Computed values

W(110) (clean surface), (diisopropylamino)silane adsorbed on a full inhibitor layer of butanethiol (bound by BuSH → C4H9* + S* + ½ H2; 2.7 per nm²), less one molecule per cell,, lateral cell area 1.48 nm², under 10 Pa of gas by transition-state theory on rev-vdW-DF2//r2SCAN+rVV10 (remark: not checked against measurements; with estimated vibrations) -> log10 θ_eq of the intact molecule at 250 °C, neglecting reactions 0.0
β-Si3N4(0001) with 6.0 OH and 6.0 NH per nm², carrying the product of O-H* + MoCl5 → O-MoCl4* + HCl, H2 adsorbed, lateral cell area 1.50 nm², under 10 Pa of gas by transition-state theory on optB88-vdW//r2SCAN+rVV10 (remark: not checked against measurements; the precursor's own reaction is doubtful; the slab has a lower form) -> log10 θ_eq of the intact molecule at 250 °C, neglecting reactions -6.9
a-SiO2 slab with 4.1 surface OH per nm², MoO2Br2 adsorbed on a full inhibitor layer of acetic acid (bound by AcOH + OH* → C2H3O2* + H2O; 3.4 per nm²), lateral cell area 1.45 nm², under 10 Pa of gas by transition-state theory on r2SCAN+rVV10 (remark: not checked against measurements; one patch of a glass that a learned potential made; the slab has a lower form; with estimated vibrations) -> log10 θ_eq of the intact molecule at 400 °C, neglecting reactions -7.3
pristine (100) surface of TiN, bis(ethylcyclopentadienyl)ruthenium adsorbed on a full inhibitor layer of hexanethiol (bound by HexSH → C6H13S* + ½ H2; 5.6 per nm²), less one molecule per cell,, lateral cell area 1.78 nm², under 10 Pa of gas by transition-state theory on rev-vdW-DF2//r2SCAN+rVV10 (remark: not checked against measurements; with estimated vibrations) -> log10 θ_eq of the intact molecule at 250 °C, neglecting reactions -9.9
a-HfO2 slab with 6.7 surface OH per nm², dimethylbis(methylcyclopentadienyl)hafnium adsorbed on a full inhibitor layer of acetic acid (bound by AcOH + OH* → C2H3O2* + H2O; 6.7 per nm²), lateral cell area 1.19 nm², under 10 Pa of gas by transition-state theory on optB88-vdW//r2SCAN+rVV10 (remark: not checked against measurements; one patch of a glass that a learned potential made; with estimated vibrations) -> log10 θ_eq of the intact molecule at 250 °C, neglecting reactions -4.9
a-Al2O3 slab with 7.2 surface OH per nm², tetrakis(dimethylamido)hafnium adsorbed on a full inhibitor layer of acetylacetone (enol) (bound by Hacac + OH* → C5H7O2* + H2O; 3.6 per nm²), less one molecule per cell,, lateral cell area 1.11 nm², under 10 Pa of gas by transition-state theory on HSE06-D3(BJ)//r2SCAN+rVV10 (remark: not checked against measurements; one patch of a glass that a learned potential made; the slab has a lower form; with estimated vibrations) -> log10 θ_eq of the intact molecule at 250 °C, neglecting reactions -8.5
Ru(0001) (clean surface), RuO4 adsorbed on a full inhibitor layer of butylamine (bound by BuNH2 → C4H10N* + ½ H2; 2.5 per nm²), less one molecule per cell,, lateral cell area 1.57 nm², under 10 Pa of gas by transition-state theory on r2SCAN+rVV10 (remark: not checked against measurements; a better pose may have been missed; the adsorbed precursor has a lower state, perhaps behind a barrier; with estimated vibrations) -> log10 θ_eq of the intact molecule at 250 °C, neglecting reactions 0.0
hydroxylated m-ZrO2(-111) with 4.5 bridging OH/nm², HfCl4 adsorbed on a full inhibitor layer of butylphosphonic acid (bound by BuPO3H2 + OH* → PC4H10O3* + H2O; 4.5 per nm²), less one molecule per cell,, lateral cell area 1.33 nm², under 10 Pa of gas by transition-state theory on ωB97M-V//r2SCAN+rVV10 (remark: not checked against measurements; a better pose may have been missed; the reference layer relaxed to a lower form; with estimated vibrations) -> log10 θ_eq of the intact molecule at 250 °C, neglecting reactions -8.5
Co(0001) (clean surface), H2O adsorbed on a full inhibitor layer of aniline (bound by aniline → C6H6N* + ½ H2; 2.0 per nm²), lateral cell area 1.47 nm², under 10 Pa of gas by transition-state theory on optB88-vdW//r2SCAN+rVV10 (remark: r2SCAN+rVV10 missed its lab check on layers' densities and losses; includes a rearrangement of the surface) -> log10 θ_eq of the intact molecule at 250 °C, neglecting reactions -7.1
dimerized Si(100)-(2×1) surface saturated with one H atom per dimer atom, MoCl5 adsorbed on a full inhibitor layer of butylphosphonic acid (bound by BuPO3H2 + H* → PC4H10O3* + H2; 5.1 per nm²), less one molecule per cell,, lateral cell area 1.18 nm², under 10 Pa of gas by transition-state theory on optB88-vdW//r2SCAN+rVV10 (remark: not checked against measurements; with estimated vibrations) -> log10 θ_eq of the intact molecule at 400 °C, neglecting reactions -6.9
Cu(111) (clean surface), (cyclopentadienyl)tris(dimethylamido)hafnium adsorbed on a full inhibitor layer of acetylacetone (enol) (bound by Hacac → C5H7O2* + ½ H2; 2.7 per nm²), less one molecule per cell,, lateral cell area 1.48 nm², under 10 Pa of gas by transition-state theory on rev-vdW-DF2//r2SCAN+rVV10 (remark: not checked against measurements; with estimated vibrations) -> log10 θ_eq of the intact molecule at 250 °C, neglecting reactions -7.1
bare C54-TiSi2(001), tetrakis(dimethylamido)hafnium adsorbed on a full inhibitor layer of trimethoxy(propyl)silane (bound by Si(nPr)(OMe)3 → SiC5H13O2* + CH3O*; 1.3 per nm²), less one molecule per cell,, 1.57 nm² cell, gas at 10 Pa by transition-state theory on rev-vdW-DF2//r2SCAN+rVV10 (remark: not checked against measurements; the slab has a lower form; with estimated vibrations) -> log10 θ_eq of the intact molecule at 250 °C, neglecting reactions 0.0
bare Pt(111), acetylacetone (enol) adsorbed, 1.07 nm² cell, gas at 10 Pa by transition-state theory on rev-vdW-DF2//r2SCAN+rVV10 (remark: this method missed its lab check on desorption; its electronic state is in doubt) -> log10 θ_eq of the intact molecule at 250 °C, neglecting reactions -4.9
W native oxide, modeled as a-WO3 with 4.1 OH/nm², (cyclopentadienyl)tris(dimethylamido)hafnium adsorbed, lateral cell area 1.46 nm², under 10 Pa of gas by transition-state theory on rev-vdW-DF2//r2SCAN+rVV10 (remark: not checked against measurements; one patch of a glass that a learned potential made) -> log10 θ_eq of the intact molecule at 250 °C, neglecting reactions -4.9
Mo(110) (clean surface), Mo(C6H6)2 adsorbed on a full inhibitor layer of (dimethylamino)trimethylsilane (bound by SiMe3(NMe2) → SiC5H14N* + ½ H2; 2.0 per nm²), less one molecule per cell,, lateral cell area 1.54 nm², under 10 Pa of gas by transition-state theory on rev-vdW-DF2//r2SCAN+rVV10 (remark: not checked against measurements; a structure isn't fully relaxed; with estimated vibrations) -> log10 θ_eq of the intact molecule at 250 °C, neglecting reactions 0.0